{"formula": "Sn3STe2 (10-10) surface", "sg": "P-3m1, #164", "case": "3.7 Å thick film", "xc": "GGA-PBEsol", "mean NN distance [Å]": 2.801, "film thickness measured between the outermost atomic centers [Å]": 2.639, "minimum distance between any two atoms [Å]": 2.706}
{"formula": "ordered Hf0.5Zr0.5N (100) surface", "sg": "Pmmn, #59", "case": "9.4 Å thick film", "xc": "GGA-PBEsol", "mean NN distance [Å]": 2.171, "film thickness measured between the outermost atomic centers [Å]": 7.833, "minimum distance between any two atoms [Å]": 2.068}
{"formula": "Ca3Ag3P2As (10-10) surface", "sg": "P-62m, #189", "case": "12.1 Å thick film", "xc": "GGA-PBEsol", "mean NN distance [Å]": 2.683, "film thickness measured between the outermost atomic centers [Å]": 11.02, "minimum distance between any two atoms [Å]": 2.507}
{"formula": "PdNiIn3 (11-20) surface", "sg": "P3m1, #156", "case": "8.9 Å thick film", "xc": "GGA-PBEsol", "mean NN distance [Å]": 2.636, "film thickness measured between the outermost atomic centers [Å]": 6.946, "minimum distance between any two atoms [Å]": 2.552}
{"formula": "ZrVN2 (10-10) surface", "sg": "R-3m, #166", "case": "3.6 Å thick film", "xc": "r²SCAN", "mean NN distance [Å]": 1.987, "film thickness measured between the outermost atomic centers [Å]": 3.579, "minimum distance between any two atoms [Å]": 1.760}
{"formula": "CsCl-type TiOs (110) surface", "case": "6.5 Å thick film", "xc": "GGA-PBEsol", "mean NN distance [Å]": 2.607, "film thickness measured between the outermost atomic centers [Å]": 4.348, "minimum distance between any two atoms [Å]": 2.561}
{"formula": "Td-tungsten ditelluride", "case": "freestanding sheet, thickness of 2 layers", "xc": "PBE+D3(BJ)", "mean NN distance [Å]": 2.742, "height difference Δz between the highest and lowest atoms [Å]": 11.03, "average interlayer distance d [Å]": 6.854}
{"formula": "ordered GaTe0.5Se0.5", "sg": "P3m1, #156", "case": "freestanding sheet, thickness of 2 layers", "xc": "PBE+D3(BJ)", "mean NN distance [Å]": 2.518, "height difference Δz between the highest and lowest atoms [Å]": 13.02, "average interlayer distance d [Å]": 8.101}
{"formula": "ordered In0.5Al0.5As (10-10) surface", "sg": "P-3m1, #164", "case": "6.7 Å thick film", "xc": "r²SCAN", "mean NN distance [Å]": 2.653, "film thickness measured between the outermost atomic centers [Å]": 5.545, "minimum distance between any two atoms [Å]": 2.586}
{"formula": "AgGaO2", "sg": "I-42d", "case": "(110) surface, 7.2 Å film", "xc": "GGA-PBEsol", "mean NN distance [Å]": 1.901, "film thickness measured between the outermost atomic centers [Å]": 6.399, "minimum distance between any two atoms [Å]": 1.758}
{"formula": "TiTaSi4", "sg": "F222", "case": "(110) surface, 4.2 Å film", "xc": "GGA-PBE", "mean NN distance [Å]": 2.519, "film thickness measured between the outermost atomic centers [Å]": 2.342, "minimum distance between any two atoms [Å]": 2.474}
{"formula": "WNbO4", "sg": "Cmmm", "case": "(010) surface, 14.1 Å film", "xc": "GGA-PBEsol", "mean NN distance [Å]": 1.956, "film thickness measured between the outermost atomic centers [Å]": 13.70, "minimum distance between any two atoms [Å]": 1.851}
{"formula": "NaBi (101) surface", "sg": "P4/mmm, #123", "case": "8.5 Å thick film", "xc": "GGA-PBE", "mean NN distance [Å]": 3.362, "film thickness measured between the outermost atomic centers [Å]": 5.687, "minimum distance between any two atoms [Å]": 3.311}
{"formula": "zinc blende ZnS (110) surface", "sg": "F-43m, #216", "case": "15.1 Å thick film", "xc": "GGA-PBEsol", "mean NN distance [Å]": 2.290, "film thickness measured between the outermost atomic centers [Å]": 13.56, "minimum distance between any two atoms [Å]": 2.247}
{"formula": "WGeSi (110) surface", "sg": "I4mm, #107", "case": "4.6 Å thick film", "xc": "GGA-PBEsol", "mean NN distance [Å]": 2.533, "film thickness measured between the outermost atomic centers [Å]": 2.905, "minimum distance between any two atoms [Å]": 2.485}
{"formula": "ordered GeS0.25Se0.75", "sg": "Pmc2_1, #26", "case": "freestanding sheet, 1 ML", "xc": "rev-vdW-DF2", "mean NN distance [Å]": 2.502, "height difference Δz between the highest and lowest atoms [Å]": 2.574, "lattice constant a [Å]": 4.261, "b-axis length [Å]": 7.788}
{"formula": "ordered W0.5Mo0.5 (010) surface", "sg": "Imma, #74", "case": "4.4 Å thick film", "xc": "GGA-PBEsol", "mean NN distance [Å]": 2.565, "film thickness measured between the outermost atomic centers [Å]": 2.052, "minimum distance between any two atoms [Å]": 2.565}
{"formula": "Co", "sg": "Fm-3m", "case": "(111) surface, 4.0 Å film", "xc": "GGA-PBEsol", "mean NN distance [Å]": 2.358, "film thickness measured between the outermost atomic centers [Å]": 1.888, "minimum distance between any two atoms [Å]": 2.358}
{"formula": "YVSi2 (110) surface", "sg": "Pmc2_1, #26", "case": "9.2 Å thick film", "xc": "GGA-PBE", "mean NN distance [Å]": 2.521, "film thickness measured between the outermost atomic centers [Å]": 8.245, "minimum distance between any two atoms [Å]": 2.351}
{"formula": "In2NP (11-20) surface", "sg": "P3m1, #156", "case": "5.7 Å thick film", "xc": "GGA-PBEsol", "mean NN distance [Å]": 2.213, "film thickness measured between the outermost atomic centers [Å]": 4.671, "minimum distance between any two atoms [Å]": 2.070}
{"formula": "Li2Mg (100) surface", "sg": "Cmcm, #63", "case": "4.9 Å thick film", "xc": "GGA-PBE", "mean NN distance [Å]": 3.007, "film thickness measured between the outermost atomic centers [Å]": 3.459, "minimum distance between any two atoms [Å]": 3.007}
{"formula": "Ir2Co3", "sg": "Immm", "case": "(001) surface, 19.4 Å film", "xc": "GGA-PBE", "mean NN distance [Å]": 2.470, "film thickness measured between the outermost atomic centers [Å]": 17.79, "minimum distance between any two atoms [Å]": 2.383}
{"formula": "ordered Mg0.2Zn0.8S", "case": "film with its surfaces parallel to the (11-20) planes, ~8 Å thick, indexed on the ordered crystal's axes, outermost S replaced by Te", "xc": "GGA-PBE", "mean NN distance [Å]": 2.399, "height difference Δz between the highest and lowest atoms [Å]": 7.416, "minimum distance d_min from a substitution site to any atom in the rest of the slab [Å]": 2.563}
{"formula": "Pt3TeS2Se3", "case": "freestanding sheet", "xc": "GGA-PBEsol", "mean NN distance [Å]": 2.456, "height difference Δz between the highest and lowest atoms [Å]": 2.795, "lattice constant a [Å]": 6.375, "average distance from S to its 3 nearest neighbors [Å]": 2.396, "average distance from Te to its 3 nearest neighbors [Å]": 2.637}